First-principles data

Q: What does rev-vdW-DF2 give for Pb2ZnO2Cl2 [C2/m]?
A: The computed smallest direct gap is 2.616 eV.

Task: estimate the PBEsol result for the (001) surface of NaP [P212121] (5.0 Å film).
Answer: ionization potential (IP) 2.81 eV